Computed values

formula & symmetry & system & functional & remark & smallest-magnitude principal value of the ⁶⁹Ga hyperfine tensor [MHz] & middle principal value of A(⁶⁹Ga) by magnitude [MHz] & principal value of A(⁶⁹Ga) with the greatest magnitude [MHz] \\
\hline
wurtzite GaN & P6₃mc, hexagonal & complex of a missing gallium atom and a magnesium-on-gallium substitution, charge -1, spin 3/2, about C1 symmetry, nucleus: Ga with 4 N at 1.89 to 1.96 Å, 1.89 Å from the atom with the most spin & hybrid DFT (HSE06) & the isotropic part lacks core polarization & -35.2 & -36.9 & -38.0 \\
ZnGaInO₄ & P2/m, monoclinic & nitrogen-on-oxygen substitution, Ga and Zn ordered in rows, charge 0, spin 1/2, on the O site with 2 Ga and 2 Zn at a mean 2.03 Å, about Cs symmetry, nucleus: Ga with 4 O at 1.87 to 2.20 Å and 1 N at 1.92 Å, 1.92 Å from the atom with the most spin, mean of 2 alike & hybrid DFT (HSE06) & the isotropic part lacks core polarization & -120 & -124 & -126 \\
β-Ga2O3 & C2/m & C on O's site next to interstitial H, charge 0, spin 1/2, on the O site with 3 Ga at a mean 1.91 Å, about Cs symmetry, nucleus: Ga with 4 O at 1.83 to 1.87 Å, 3.51 Å from the atom with the most spin, mean of 2 alike & hybrid DFT (HSE06) & this charge is never the stable one; the isotropic part lacks core polarization & -7.03 & -7.89 & -7.95 \\